Calculated properties

We ran WC on W₃Mo₃Nb₂ (R3̄m, no. 166) (1 + 1 superlattice) and found that its calculated E_gap is 0.0 eV.